Relaxed structures from a DFT study of the reaction N-H* + Zr(NMe2)4 → N-Zr(NMe2)3* + HNMe2 (first ligand exchange) on TiN(111), with a full layer of NH in the places of the next N

They can include metastable forms and reference structures, such as a clean host or a free molecule. Learned potentials proposed many of the starting structures, and made any amorphous part.

A slab (C8H36N52O12Ti48Zr), relaxed in r2SCAN+rVV10 with the first 48 atoms held:
157
Lattice="10.3475 0 0 -5.1737 8.9612 0 0 0 30" pbc="T T F"
O 1.725 0 6
O 6.898 0 6
O -0.862 1.494 6
O 4.311 1.494 6
O 1.725 2.987 6
O 6.898 2.987 6
O -0.862 4.481 6
O 4.311 4.481 6
O -3.449 5.974 6
O 1.725 5.974 6
O -0.862 7.468 6
O 4.312 7.468 6
Ti 3.449 0 6.95
Ti 8.623 0 6.95
Ti 0.862 1.494 6.95
Ti 6.036 1.494 6.95
Ti -1.725 2.987 6.95
Ti 3.449 2.987 6.95
Ti 0.862 4.481 6.95
Ti 6.036 4.481 6.95
Ti -1.725 5.974 6.95
Ti 3.449 5.974 6.95
Ti -4.311 7.468 6.95
Ti 0.862 7.468 6.95
N 0 0 8.169
N 5.174 0 8.169
N 2.587 1.494 8.169
N 7.761 1.494 8.169
N 0 2.987 8.169
N 5.174 2.987 8.169
N -2.587 4.481 8.169
N 2.587 4.481 8.169
N 0 5.974 8.169
N 5.174 5.974 8.169
N -2.587 7.468 8.169
N 2.587 7.468 8.169
Ti 1.725 0 9.389
Ti 6.898 0 9.389
Ti -0.862 1.494 9.389
Ti 4.311 1.494 9.389
Ti 1.725 2.987 9.389
Ti 6.898 2.987 9.389
Ti -0.862 4.481 9.389
Ti 4.311 4.481 9.389
Ti -3.449 5.974 9.389
Ti 1.725 5.974 9.389
Ti -0.862 7.468 9.389
Ti 4.312 7.468 9.389
N 3.449 0 10.611
N 8.624 0 10.611
N 0.863 1.493 10.61
N 6.036 1.494 10.61
N -1.724 2.987 10.61
N 3.449 2.987 10.611
N 0.863 4.481 10.61
N 6.035 4.481 10.61
N -1.725 5.975 10.61
N 3.449 5.975 10.611
N -4.312 7.467 10.611
N 0.863 7.469 10.61
Ti 0.001 0.001 11.837
Ti 5.172 0.001 11.832
Ti 2.588 1.495 11.834
Ti 7.761 1.494 11.833
Ti 0.002 2.985 11.832
Ti 5.176 2.986 11.832
Ti 2.587 4.481 11.835
Ti 7.757 4.48 11.831
Ti 0.002 5.978 11.831
Ti 5.175 5.973 11.837
Ti -2.587 7.469 11.834
Ti 2.586 7.468 11.837
N 4.311 1.493 13.049
N -0.863 4.48 13.041
N 1.724 0 13.054
N 6.898 0 13.051
N -0.86 1.492 13.053
N 1.724 2.984 13.052
N 6.896 2.988 13.051
N 4.312 4.481 13.052
N 1.725 5.977 13.053
N 6.895 5.973 13.052
N -0.86 7.47 13.051
N 4.312 7.467 13.053
Ti 8.629 0.002 14.287
Ti 0.865 1.495 14.296
Ti 6.038 1.494 14.278
Ti -1.723 2.985 14.275
Ti 3.45 2.99 14.279
Ti 0.865 4.485 14.274
Ti 6.034 4.48 14.294
Ti -1.728 5.972 14.271
Ti 3.446 5.982 14.292
Ti 0.863 7.469 14.294
Ti 6.033 7.463 14.291
Ti -1.725 8.959 14.282
N -0.002 2.996 15.347
N -2.579 4.478 15.347
N -0.008 5.968 15.345
N 5.173 0.003 15.361
N 10.347 -0.001 15.359
N 2.591 1.494 15.361
N 7.761 1.495 15.355
N 5.172 2.985 15.36
N 2.585 4.481 15.354
N 5.172 5.974 15.361
N -2.586 7.464 15.355
N 2.587 7.47 15.359
H 5.162 0.048 16.375
H 2.652 1.5 16.373
H 7.761 1.485 16.37
H 5.156 2.944 16.373
H -0.03 3.046 16.358
H -2.54 4.478 16.359
H 2.592 4.484 16.369
H -0.034 5.939 16.357
H 5.107 5.944 16.377
H -2.583 7.449 16.369
H 2.604 7.551 16.374
H -5.132 8.916 16.375
H 0.924 1.772 17.644
H 6.256 4.246 17.711
H 0.566 7.405 17.707
H 1.561 5.994 18.042
H -2.712 8.81 18.139
H -0.748 1.686 18.194
H 3.87 3.859 18.178
H 6.992 5.78 18.16
H 6.617 0.719 18.323
C 0.282 1.462 18.48
C 6.295 5.01 18.501
C 1.232 6.951 18.455
N 4.985 5.569 18.746
N 2.361 7.809 18.733
N 0.443 0.054 18.763
C 4.027 4.523 19.044
C -3.346 8.681 19.03
C 7.101 0.168 19.147
Zr 4.342 7.48 19.221
H 3.047 4.943 19.301
H 0.547 2.083 19.352
H 6.715 4.533 19.402
H 0.629 6.757 19.358
H -3.248 7.637 19.356
H 7.952 0.775 19.484
H 2.249 0.344 19.833
H 4.346 3.895 19.891
H 6.389 0.123 19.986
N 4.35 7.614 21.285
H 3.057 5.957 21.41
H 0.4 0.334 21.534
C 3.579 6.668 22.06
C 5.01 8.578 22.133
H 9.462 0.183 22.744
H 4.21 6.079 22.744
H 2.813 7.168 22.674
H -4.636 8.098 22.834

A slab (C8H36N52O12Ti48Zr), relaxed in r2SCAN+rVV10 with the first 48 atoms held:
157
Lattice="10.3475 0 0 -5.1737 8.9612 0 0 0 30" pbc="T T F"
O 1.725 0 6
O 6.898 0 6
O -0.862 1.494 6
O 4.311 1.494 6
O 1.725 2.987 6
O 6.898 2.987 6
O -0.862 4.481 6
O 4.311 4.481 6
O -3.449 5.974 6
O 1.725 5.974 6
O -0.862 7.468 6
O 4.312 7.468 6
Ti 3.449 0 6.95
Ti 8.623 0 6.95
Ti 0.862 1.494 6.95
Ti 6.036 1.494 6.95
Ti -1.725 2.987 6.95
Ti 3.449 2.987 6.95
Ti 0.862 4.481 6.95
Ti 6.036 4.481 6.95
Ti -1.725 5.974 6.95
Ti 3.449 5.974 6.95
Ti -4.311 7.468 6.95
Ti 0.862 7.468 6.95
N 0 0 8.169
N 5.174 0 8.169
N 2.587 1.494 8.169
N 7.761 1.494 8.169
N 0 2.987 8.169
N 5.174 2.987 8.169
N -2.587 4.481 8.169
N 2.587 4.481 8.169
N 0 5.974 8.169
N 5.174 5.974 8.169
N -2.587 7.468 8.169
N 2.587 7.468 8.169
Ti 1.725 0 9.389
Ti 6.898 0 9.389
Ti -0.862 1.494 9.389
Ti 4.311 1.494 9.389
Ti 1.725 2.987 9.389
Ti 6.898 2.987 9.389
Ti -0.862 4.481 9.389
Ti 4.311 4.481 9.389
Ti -3.449 5.974 9.389
Ti 1.725 5.974 9.389
Ti -0.862 7.468 9.389
Ti 4.312 7.468 9.389
N 3.449 0 10.61
N 8.623 -0.001 10.611
N 0.861 1.494 10.609
N 6.037 1.493 10.609
N -1.724 2.988 10.611
N 3.449 2.988 10.61
N 0.863 4.482 10.611
N 6.036 4.482 10.611
N -1.724 5.974 10.611
N 3.449 5.975 10.612
N -4.312 7.467 10.611
N 0.863 7.467 10.611
Ti 0.001 0.003 11.834
Ti 5.174 0.002 11.831
Ti 2.586 1.494 11.828
Ti 7.761 1.493 11.833
Ti 0.001 2.985 11.834
Ti 5.175 2.987 11.83
Ti -2.588 4.483 11.835
Ti 2.586 4.484 11.837
Ti 0.003 5.974 11.838
Ti 5.177 5.974 11.837
Ti -2.588 7.468 11.832
Ti 2.586 7.467 11.839
N 1.722 -0.001 13.049
N 4.312 1.493 13.044
N 6.896 2.989 13.05
N -0.86 7.467 13.049
N -0.861 1.493 13.051
N 1.722 2.986 13.051
N -0.86 4.482 13.05
N 4.313 4.482 13.051
N 1.725 5.975 13.061
N 6.897 5.973 13.056
N 4.312 7.467 13.052
N 1.724 8.96 13.053
Ti 3.449 0.001 14.269
Ti 8.628 0.006 14.281
Ti 0.865 1.494 14.29
Ti 6.039 1.492 14.281
Ti -1.72 2.99 14.272
Ti 3.449 2.982 14.267
Ti 0.863 4.485 14.294
Ti 6.033 4.479 14.299
Ti -1.731 5.976 14.281
Ti 3.447 5.976 14.294
Ti 0.867 7.47 14.299
Ti 6.033 7.463 14.289
N 7.763 1.497 15.346
N -2.582 7.473 15.349
N 5.17 0.002 15.355
N 2.59 1.493 15.355
N -0.001 2.988 15.36
N 5.171 2.98 15.351
N -2.583 4.478 15.356
N 2.594 4.474 15.35
N -0.007 5.975 15.357
N 5.171 5.973 15.366
N 2.591 7.471 15.365
N -5.172 8.959 15.359
H 2.594 1.492 16.37
H 7.752 1.557 16.357
H 5.117 2.941 16.362
H -0.013 2.986 16.375
H 2.64 4.419 16.361
H -2.545 4.454 16.37
H -0.07 5.987 16.369
H 5.121 5.962 16.383
H -2.568 7.528 16.361
H 2.673 7.572 16.373
H 5.176 8.925 16.372
H -0.052 8.96 16.368
H 6.737 0.408 17.692
H 1.699 5.879 17.691
H -3.299 6.172 17.675
H 9.199 1.12 17.79
H 6.053 3.97 17.795
H 1.225 4.221 18.065
C 1.282 5.239 18.485
C 6.58 6.404 18.644
C 5.571 4.249 18.745
H 0.246 5.577 18.659
H -3.935 7.487 18.671
C 1.733 8.926 18.684
C 9.204 0.635 18.779
H 4.63 3.698 18.824
N 5.34 5.676 18.815
H 1.038 8.087 18.788
N 3.103 8.487 18.853
H -0.117 0.303 18.972
H 6.63 0.724 19.435
H -3.038 6.16 19.434
H 8.967 1.409 19.526
H 6.238 3.903 19.553
Zr 3.653 6.617 19.567
N 2.085 5.297 19.685
H 1.541 3.4 20.438
C 1.568 4.459 20.739
H 0.539 4.74 21.016
N 4.236 6.972 21.503
H 2.192 4.544 21.63
H 5.671 5.446 21.605
H 2.931 8.602 21.732
C 5.247 6.235 22.23
C 3.68 8.045 22.301
H 6.072 6.889 22.555
H 4.455 8.757 22.623
H 4.835 5.765 23.135
H 3.194 7.663 23.212

A slab (C8H36N52O12Ti48Zr), relaxed in r2SCAN+rVV10 with the first 48 atoms held:
157
Lattice="10.3475 0 0 -5.1737 8.9612 0 0 0 30" pbc="T T F"
O 1.725 0 6
O 6.898 0 6
O -0.862 1.494 6
O 4.311 1.494 6
O 1.725 2.987 6
O 6.898 2.987 6
O -0.862 4.481 6
O 4.311 4.481 6
O -3.449 5.974 6
O 1.725 5.974 6
O -0.862 7.468 6
O 4.312 7.468 6
Ti 3.449 0 6.95
Ti 8.623 0 6.95
Ti 0.862 1.494 6.95
Ti 6.036 1.494 6.95
Ti -1.725 2.987 6.95
Ti 3.449 2.987 6.95
Ti 0.862 4.481 6.95
Ti 6.036 4.481 6.95
Ti -1.725 5.974 6.95
Ti 3.449 5.974 6.95
Ti -4.311 7.468 6.95
Ti 0.862 7.468 6.95
N 0 0 8.169
N 5.174 0 8.169
N 2.587 1.494 8.169
N 7.761 1.494 8.169
N 0 2.987 8.169
N 5.174 2.987 8.169
N -2.587 4.481 8.169
N 2.587 4.481 8.169
N 0 5.974 8.169
N 5.174 5.974 8.169
N -2.587 7.468 8.169
N 2.587 7.468 8.169
Ti 1.725 0 9.389
Ti 6.898 0 9.389
Ti -0.862 1.494 9.389
Ti 4.311 1.494 9.389
Ti 1.725 2.987 9.389
Ti 6.898 2.987 9.389
Ti -0.862 4.481 9.389
Ti 4.311 4.481 9.389
Ti -3.449 5.974 9.389
Ti 1.725 5.974 9.389
Ti -0.862 7.468 9.389
Ti 4.312 7.468 9.389
N 3.449 0.001 10.61
N 8.623 0 10.609
N 0.863 1.495 10.61
N 6.035 1.494 10.611
N -1.724 2.987 10.611
N 3.449 2.988 10.612
N 0.863 4.481 10.612
N 6.035 4.48 10.61
N -1.723 5.974 10.611
N 3.449 5.974 10.611
N -4.311 7.468 10.609
N 0.863 7.468 10.611
Ti 0 0.001 11.83
Ti 5.173 0 11.834
Ti 2.589 1.495 11.837
Ti 7.76 1.492 11.832
Ti 0.003 2.988 11.837
Ti 5.174 2.988 11.836
Ti -2.588 4.483 11.832
Ti 2.588 4.483 11.841
Ti 0 5.975 11.836
Ti 5.176 5.973 11.831
Ti -2.587 7.468 11.83
Ti 2.585 7.47 11.834
N 1.725 0 13.046
N 9.485 1.49 13.049
N 6.895 2.988 13.048
N 4.31 7.468 13.046
N 4.309 1.496 13.053
N 1.725 2.988 13.059
N -0.859 4.482 13.051
N 4.313 4.48 13.056
N -3.448 5.971 13.05
N 1.724 5.975 13.055
N -0.861 7.467 13.052
N 1.723 8.96 13.053
Ti 8.626 0.005 14.286
Ti 0.861 1.491 14.285
Ti 6.031 1.492 14.279
Ti 3.444 2.987 14.3
Ti 8.62 2.987 14.268
Ti 0.866 4.48 14.299
Ti 6.03 4.483 14.294
Ti -1.725 5.974 14.286
Ti 3.452 5.98 14.282
Ti -4.308 7.469 14.266
Ti 0.871 7.468 14.294
Ti -1.724 8.957 14.279
N 7.759 1.497 15.346
N 7.763 4.474 15.346
N 5.176 8.956 15.35
N 5.172 0 15.357
N 2.585 1.486 15.359
N -0.008 2.983 15.352
N 5.175 2.985 15.365
N 2.587 4.482 15.357
N -0.003 5.974 15.359
N 5.172 5.979 15.359
N -2.589 7.467 15.355
N 2.591 7.468 15.362
H 2.567 1.454 16.374
H 7.717 1.538 16.358
H -0.033 2.942 16.365
H 5.176 2.964 16.38
H -2.547 4.444 16.357
H 2.662 4.62 16.362
H -0.007 5.994 16.372
H 5.22 6.061 16.37
H -2.614 7.484 16.37
H 2.661 7.522 16.375
H 5.188 8.891 16.361
H -0.041 8.954 16.371
H 0.945 4.279 17.635
H 9.159 1.158 17.703
H 6.75 0.258 17.849
H 3.258 3.075 17.854
H 6.148 4.635 17.863
H -2.821 5.73 17.94
C 6.717 5.281 18.537
H 0.75 5.788 18.532
H 0.047 0.311 18.635
C 9.343 0.609 18.638
C 1.218 4.8 18.563
N 2.651 4.923 18.712
C 3.301 3.629 18.804
N 3.31 8.414 18.768
C 1.911 8.782 18.803
H 1.281 7.904 18.992
H 4.364 3.742 19.06
N 5.877 6.3 19.118
H 7.194 4.648 19.305
Zr 3.828 6.502 19.321
H 0.774 4.244 19.404
H -2.962 7.769 19.364
H 9.194 1.319 19.469
H 6.875 0.551 19.601
H 2.845 2.998 19.583
C -3.7 7.199 19.953
H -4.348 7.927 20.454
H -3.151 6.661 20.741
N 3.448 6.604 21.351
H 3.044 4.55 21.535
H 3.763 8.669 21.535
C 3.124 5.446 22.156
C 3.557 7.796 22.159
H 2.164 5.571 22.681
H 2.626 7.998 22.713
H 3.889 5.253 22.924
H 4.362 7.718 22.907

A slab (C6H29N51O12Ti48Zr), relaxed in r2SCAN+rVV10 with the first 48 atoms held:
147
Lattice="10.3475 0 0 -5.1737 8.9612 0 0 0 30" pbc="T T F"
O 1.725 0 6
O 6.898 0 6
O -0.862 1.494 6
O 4.311 1.494 6
O 1.725 2.987 6
O 6.898 2.987 6
O -0.862 4.481 6
O 4.311 4.481 6
O -3.449 5.974 6
O 1.725 5.974 6
O -0.862 7.468 6
O 4.312 7.468 6
Ti 3.449 0 6.95
Ti 8.623 0 6.95
Ti 0.862 1.494 6.95
Ti 6.036 1.494 6.95
Ti -1.725 2.987 6.95
Ti 3.449 2.987 6.95
Ti 0.862 4.481 6.95
Ti 6.036 4.481 6.95
Ti -1.725 5.974 6.95
Ti 3.449 5.974 6.95
Ti -4.311 7.468 6.95
Ti 0.862 7.468 6.95
N 0 0 8.169
N 5.174 0 8.169
N 2.587 1.494 8.169
N 7.761 1.494 8.169
N 0 2.987 8.169
N 5.174 2.987 8.169
N -2.587 4.481 8.169
N 2.587 4.481 8.169
N 0 5.974 8.169
N 5.174 5.974 8.169
N -2.587 7.468 8.169
N 2.587 7.468 8.169
Ti 1.725 0 9.389
Ti 6.898 0 9.389
Ti -0.862 1.494 9.389
Ti 4.311 1.494 9.389
Ti 1.725 2.987 9.389
Ti 6.898 2.987 9.389
Ti -0.862 4.481 9.389
Ti 4.311 4.481 9.389
Ti -3.449 5.974 9.389
Ti 1.725 5.974 9.389
Ti -0.862 7.468 9.389
Ti 4.312 7.468 9.389
N 3.446 0.003 10.607
N 0.858 1.493 10.614
N 6.038 1.491 10.612
N -1.723 2.985 10.613
N 3.448 2.989 10.609
N 0.863 4.485 10.609
N 6.041 4.48 10.607
N -1.723 5.976 10.611
N 3.452 5.974 10.612
N 0.86 7.469 10.612
N 6.035 7.468 10.612
N 3.448 8.959 10.613
Ti 5.159 0.008 11.832
Ti 10.341 0.001 11.836
Ti 2.588 1.494 11.831
Ti 7.767 1.487 11.835
Ti 0.004 3 11.832
Ti 5.175 2.989 11.819
Ti -2.582 4.482 11.837
Ti 2.58 4.479 11.832
Ti 0.003 5.965 11.84
Ti 5.188 5.968 11.832
Ti -2.589 7.477 11.827
Ti 2.583 7.464 11.84
N 6.903 0.003 13.05
N 1.716 2.991 13.048
N 6.897 2.989 13.046
N 4.31 4.488 13.038
N -0.854 7.473 13.045
N 4.307 1.501 13.051
N 9.477 1.478 13.057
N -0.857 4.476 13.057
N -3.44 5.978 13.052
N 1.719 5.964 13.058
N 4.311 7.471 13.053
N -3.446 8.957 13.053
Ti 3.456 2.987 14.24
Ti -1.729 5.981 14.245
Ti 3.455 0.005 14.305
Ti 0.867 1.491 14.269
Ti 6.029 1.498 14.281
Ti -1.712 2.994 14.287
Ti 0.856 4.479 14.301
Ti 6.033 4.486 14.289
Ti 3.45 5.992 14.271
Ti 0.88 7.492 14.273
Ti 6.04 7.451 14.3
Ti 3.423 8.91 14.378
N 5.165 0.016 15.345
N 7.76 1.507 15.343
N 0.01 2.974 15.345
N 5.169 2.998 15.347
N -2.577 4.485 15.344
N 5.19 5.964 15.338
N 2.584 1.512 15.353
N 2.573 4.53 15.433
N 2.572 7.447 15.353
N -2.571 7.466 15.363
N -5.166 8.959 15.361
N 0.068 6.006 15.46
H 2.768 4.001 16.284
H 7.625 4.519 16.348
H -0.534 6.036 16.285
H 4.899 5.952 16.323
H 0.129 8.819 16.344
H 2.608 1.471 16.367
H 7.723 1.579 16.352
H 0.09 2.922 16.353
H 5.16 2.964 16.361
H -2.608 7.467 16.378
H -5.117 8.951 16.375
Zr 1.873 6.261 17.08
H -0.969 4.288 17.21
H 7.911 0.241 17.73
H 6.374 1.095 17.976
N 3.76 5.927 18.019
H 5.251 4.415 18.064
N 1.112 7.937 18.122
H 3.572 3.831 18.159
C -0.567 4.278 18.221
H 5.66 6.853 18.228
H 4.278 7.957 18.183
C 6.981 0.229 18.302
N 0.706 4.947 18.285
H -0.503 3.223 18.546
C 4.244 4.641 18.463
C 4.606 6.978 18.539
H -0.796 8.783 18.489
H -0.676 7.029 18.749
H -1.31 4.749 18.891
C -0.138 7.972 18.853
H 7.234 0.405 19.36
H 4.325 4.589 19.562
H 4.602 7.008 19.641
C 1.148 4.947 19.675
H 2.07 5.517 19.802
H 0.019 8.159 19.927
H 1.325 3.924 20.043
H 0.386 5.397 20.332

A slab (C6H29N51O12Ti48Zr), relaxed in r2SCAN+rVV10 with the first 48 atoms held:
147
Lattice="10.3475 0 0 -5.1737 8.9612 0 0 0 30" pbc="T T F"
O 1.725 0 6
O 6.898 0 6
O -0.862 1.494 6
O 4.311 1.494 6
O 1.725 2.987 6
O 6.898 2.987 6
O -0.862 4.481 6
O 4.311 4.481 6
O -3.449 5.974 6
O 1.725 5.974 6
O -0.862 7.468 6
O 4.312 7.468 6
Ti 3.449 0 6.95
Ti 8.623 0 6.95
Ti 0.862 1.494 6.95
Ti 6.036 1.494 6.95
Ti -1.725 2.987 6.95
Ti 3.449 2.987 6.95
Ti 0.862 4.481 6.95
Ti 6.036 4.481 6.95
Ti -1.725 5.974 6.95
Ti 3.449 5.974 6.95
Ti -4.311 7.468 6.95
Ti 0.862 7.468 6.95
N 0 0 8.169
N 5.174 0 8.169
N 2.587 1.494 8.169
N 7.761 1.494 8.169
N 0 2.987 8.169
N 5.174 2.987 8.169
N -2.587 4.481 8.169
N 2.587 4.481 8.169
N 0 5.974 8.169
N 5.174 5.974 8.169
N -2.587 7.468 8.169
N 2.587 7.468 8.169
Ti 1.725 0 9.389
Ti 6.898 0 9.389
Ti -0.862 1.494 9.389
Ti 4.311 1.494 9.389
Ti 1.725 2.987 9.389
Ti 6.898 2.987 9.389
Ti -0.862 4.481 9.389
Ti 4.311 4.481 9.389
Ti -3.449 5.974 9.389
Ti 1.725 5.974 9.389
Ti -0.862 7.468 9.389
Ti 4.312 7.468 9.389
N 8.62 0.002 10.611
N 0.86 1.494 10.609
N 6.038 1.49 10.613
N -1.726 2.991 10.608
N 3.447 2.984 10.607
N 0.863 4.485 10.612
N 6.035 4.481 10.608
N -1.719 5.977 10.613
N 3.447 5.973 10.613
N 0.866 7.467 10.615
N 6.032 7.469 10.607
N -1.721 8.958 10.612
Ti 2.585 1.491 11.829
Ti 7.762 1.508 11.838
Ti -0.002 2.994 11.821
Ti 5.172 2.987 11.819
Ti -2.587 4.485 11.83
Ti 2.588 4.467 11.835
Ti 0 5.981 11.845
Ti 5.179 5.978 11.826
Ti -2.597 7.467 11.823
Ti 2.594 7.473 11.85
Ti -5.171 8.956 11.832
Ti 0.001 8.953 11.838
N 4.308 1.497 13.045
N 9.476 1.486 13.042
N 6.892 2.993 13.047
N 4.305 4.484 13.039
N -3.444 5.979 13.045
N -3.449 8.954 13.042
N 1.718 2.982 13.052
N -0.861 4.482 13.054
N 1.723 5.979 13.059
N -0.848 7.466 13.06
N 4.321 7.467 13.056
N 1.722 8.956 13.063
Ti 0.855 1.505 14.235
Ti 6.032 4.465 14.237
Ti 6.041 1.492 14.285
Ti -1.724 3.001 14.282
Ti 3.442 2.981 14.299
Ti 0.875 4.477 14.302
Ti -1.726 5.983 14.296
Ti 3.435 5.977 14.276
Ti -4.306 7.467 14.264
Ti -1.739 8.948 14.274
Ti 3.429 8.956 14.308
Ti 0.934 7.467 14.388
N 5.159 0.007 15.345
N 2.572 1.479 15.342
N 7.763 1.516 15.342
N 5.17 2.987 15.344
N 2.585 4.461 15.338
N -0.008 2.974 15.353
N 7.745 4.489 15.354
N 0.002 5.968 15.37
N 5.153 5.998 15.428
N -2.588 7.468 15.351
N 2.633 7.468 15.376
N 5.133 8.917 15.434
H 5.555 5.531 16.244
H 4.987 0.04 16.344
H 0.32 0.438 16.257
H 2.725 4.723 16.322
H 2.577 1.531 16.355
H 7.836 1.504 16.355
H 5.178 2.935 16.356
H 0.015 3 16.368
H -2.571 4.464 16.369
H -0.007 5.952 16.385
H -2.77 7.466 16.351
Zr 4.113 7.41 17.083
H 1.4 8.885 17.225
H 2.452 0.023 17.881
H 4.989 4.264 17.857
H 3.407 3.501 18.044
N 3.388 5.624 18.001
H 0.857 0.799 18.063
N -4.367 7.648 18.109
C 6.943 0.235 18.199
H 6.833 1.334 18.274
C 4.018 4.373 18.346
H 1.46 4.813 18.336
H -2.551 6.544 18.274
H 1.535 6.582 18.303
N 3.137 8.767 18.363
C -3.708 8.904 18.377
H 6.313 5.603 18.495
C 2.075 5.687 18.618
C -3.581 6.577 18.681
H 1.112 8.773 18.979
H 4.188 4.28 19.431
H 1.656 0.081 19.455
C 8.778 0.204 19.678
H 2.13 5.699 19.718
H 8.815 1.301 19.784
H -3.477 6.681 19.773
H 4.593 8.762 19.881
H 2.923 8.798 20.461

A slab (C6H29N51O12Ti48Zr), relaxed in r2SCAN+rVV10 with the first 48 atoms held:
147
Lattice="10.3475 0 0 -5.1737 8.9612 0 0 0 30" pbc="T T F"
O 1.725 0 6
O 6.898 0 6
O -0.862 1.494 6
O 4.311 1.494 6
O 1.725 2.987 6
O 6.898 2.987 6
O -0.862 4.481 6
O 4.311 4.481 6
O -3.449 5.974 6
O 1.725 5.974 6
O -0.862 7.468 6
O 4.312 7.468 6
Ti 3.449 0 6.95
Ti 8.623 0 6.95
Ti 0.862 1.494 6.95
Ti 6.036 1.494 6.95
Ti -1.725 2.987 6.95
Ti 3.449 2.987 6.95
Ti 0.862 4.481 6.95
Ti 6.036 4.481 6.95
Ti -1.725 5.974 6.95
Ti 3.449 5.974 6.95
Ti -4.311 7.468 6.95
Ti 0.862 7.468 6.95
N 0 0 8.169
N 5.174 0 8.169
N 2.587 1.494 8.169
N 7.761 1.494 8.169
N 0 2.987 8.169
N 5.174 2.987 8.169
N -2.587 4.481 8.169
N 2.587 4.481 8.169
N 0 5.974 8.169
N 5.174 5.974 8.169
N -2.587 7.468 8.169
N 2.587 7.468 8.169
Ti 1.725 0 9.389
Ti 6.898 0 9.389
Ti -0.862 1.494 9.389
Ti 4.311 1.494 9.389
Ti 1.725 2.987 9.389
Ti 6.898 2.987 9.389
Ti -0.862 4.481 9.389
Ti 4.311 4.481 9.389
Ti -3.449 5.974 9.389
Ti 1.725 5.974 9.389
Ti -0.862 7.468 9.389
Ti 4.312 7.468 9.389
N 8.621 0.002 10.611
N 0.859 1.495 10.609
N 6.038 1.49 10.612
N -1.726 2.992 10.608
N 3.448 2.984 10.607
N 0.863 4.485 10.613
N 6.036 4.482 10.609
N -1.72 5.977 10.614
N 3.448 5.972 10.613
N 0.866 7.466 10.614
N 6.032 7.468 10.608
N -1.722 8.958 10.612
Ti 2.583 1.492 11.83
Ti 7.763 1.51 11.835
Ti -0.003 2.995 11.823
Ti 5.173 2.987 11.819
Ti -2.585 4.483 11.834
Ti 2.588 4.466 11.836
Ti 0 5.982 11.844
Ti 5.178 5.978 11.83
Ti -2.597 7.468 11.826
Ti 2.594 7.47 11.846
Ti -5.17 8.956 11.832
Ti 0.001 8.952 11.835
N 4.309 1.496 13.042
N 9.475 1.488 13.042
N 6.894 2.994 13.049
N 4.305 4.486 13.041
N -3.444 5.981 13.047
N -3.448 8.955 13.044
N 1.717 2.981 13.052
N -0.862 4.48 13.057
N 1.724 5.978 13.06
N -0.847 7.465 13.062
N 4.321 7.466 13.055
N 1.722 8.955 13.055
Ti 0.857 1.506 14.234
Ti 6.03 4.468 14.237
Ti 6.043 1.496 14.277
Ti -1.729 2.994 14.297
Ti 3.444 2.984 14.292
Ti 0.869 4.474 14.298
Ti -1.727 5.981 14.296
Ti 3.434 5.981 14.287
Ti -4.306 7.471 14.269
Ti -1.736 8.95 14.279
Ti 3.427 8.954 14.292
Ti 0.932 7.466 14.386
N 5.161 0.011 15.335
N 2.575 1.483 15.337
N 7.756 1.511 15.347
N 5.168 2.987 15.336
N 2.584 4.461 15.341
N -0.007 2.972 15.358
N 7.743 4.492 15.358
N 0.003 5.967 15.371
N 5.152 6.011 15.434
N -2.59 7.467 15.355
N 2.628 7.467 15.369
N 5.122 8.917 15.435
H 0.312 0.461 16.241
H 5.079 0.086 16.341
H 2.605 1.535 16.349
H 5.187 2.94 16.348
H 2.692 4.683 16.333
H 5.57 5.567 16.253
H 7.841 1.371 16.353
H 0.015 3.003 16.374
H 7.772 4.451 16.373
H -0.01 5.943 16.386
H -2.733 7.457 16.362
Zr 4.1 7.452 17.092
H 1.119 8.182 17.488
H 1.075 0.948 17.781
H 5.188 4.39 17.772
H 6.317 0.949 17.907
H 3.644 3.532 17.901
H -2.617 8.933 17.87
N 3.513 5.647 18.069
N -4.433 7.849 18.168
C 1.525 8.911 18.191
N 2.968 8.854 18.196
C 1.535 0.089 18.28
C 4.216 4.402 18.273
H 1.643 4.727 18.471
H 1.671 6.488 18.655
H -2.792 6.586 18.661
C 2.259 5.585 18.799
H 8.4 1.891 18.863
H 5.951 5.921 19.024
C -3.814 6.838 19.005
C 8.643 0.854 19.158
H 1.111 8.696 19.19
H 1.664 0.384 19.335
H 9.72 0.774 19.272
H 4.405 4.216 19.343
H 2.42 5.461 19.881
H -3.713 7.182 20.047
H 8.189 0.699 20.15
